First-principles data

Task: estimate the GGA-PBE result for the (110) facet of PdPt (space group I4$_1$/amd) (thickness t = 7.0 Å).
Answer: density of states within about 0.2 eV of the Fermi energy 2.024 states/eV per atom

Task: estimate the GGA-PBE result for Ni$_2$CoSi$_6$ (space group Immm).
Answer: density of states within about 0.2 eV of the Fermi energy 0.166 states/eV per atom

Q: What does r²SCAN give for the (11$\bar{2}$0) facet of InNbTiC (space group P$\bar{6}$m2) (thickness t = 6.3 Å)?
A: The density of states within about 0.2 eV of the Fermi energy is 0.543 states/eV per atom.

Q: What does vdW-DF-cx give for TaTi (space group Cmmm)?
A: The density of states within about 0.2 eV of the Fermi energy is 1.825 states/eV per atom and the average v$_F$ is 3.470 10⁵ m/s.

Task: estimate the GGA-PBEsol result for the (0001) facet of TaGe$_2$ (space group P6$_2$22) (thickness t = 4.5 Å).
Answer: density of states within about 0.2 eV of the Fermi energy 0.557 states/eV per atom

Q: What does GGA-PBE give for the (110) facet of CdCu$_2$Zr (space group Fm$\bar{3}$m) (thickness t = 4.5 Å)?
A: The density of states within about 0.2 eV of the Fermi energy is 0.850 states/eV per atom.

Q: What does PW91 give for the (11$\bar{2}$0) facet of In$_2$AgNiPd (space group P3m1) (thickness t = 6.5 Å) (remark: doubtful)?
A: The density of states within about 0.2 eV of the Fermi energy is 0.562 states/eV per atom.

Task: estimate the optB86b-vdW result for CuNi (space group P$\bar{6}$m2).
Answer: density of states within about 0.2 eV of the Fermi energy 0.844 states/eV per atom, average v$_F$ 3.409 10⁵ m/s and highest spin moment of any atom 0.000 Bohr magnetons

Q: What does GGA-PBE give for the (010) facet of ordered W$_{0.75}$Mo$_{0.25}$ (space group Cmmm) (thickness t = 4.4 Å)?
A: The density of states within about 0.2 eV of the Fermi energy is 0.976 states/eV per atom.

Task: estimate the GGA-PBEsol result for the (010) facet of ordered NbAs$_{0.5}$P$_{0.5}$ (space group Imm2) (thickness t = 6.9 Å).
Answer: density of states within about 0.2 eV of the Fermi energy 0.595 states/eV per atom

Q: What does GGA-PBEsol give for the (111) facet of Cu3Au-type Pt$_3$Cd (thickness t = 4.6 Å)?
A: The density of states within about 0.2 eV of the Fermi energy is 1.155 states/eV per atom.

Task: estimate the GGA-PBEsol result for a (0001) film of Pb (about 12 Å thick, with In for the outermost Pb) (remark: doubtful).
Answer: density of states within about 0.2 eV of the Fermi energy 0.689 states/eV per atom

Task: estimate the DFT-LDA result for a (0001) surface slab of AlZr$_3$ (around 10 angstroms thick, outermost zirconium swapped out for hafnium).
Answer: density of states within about 0.2 eV of the Fermi energy 1.454 states/eV per atom

Q: What does rVV10 give for a 2D form of TiS$_2$ (space group P$\bar{3}$m1) (2-layer stack) (remark: doubtful)?
A: The density of states within about 0.2 eV of the Fermi energy is 0.136 states/eV per atom.

Task: estimate the optB88-vdW result for a 2D form of ReWSe$_4$ (space group Cm) (1 monolayer).
Answer: density of states within about 0.2 eV of the Fermi energy 0.378 states/eV per atom

Q: What does revPBE+D3(BJ) give for CrB-type CaSi?
A: The density of states within about 0.2 eV of the Fermi energy is 0.415 states/eV per atom and the average v$_F$ is 3.938 10⁵ m/s.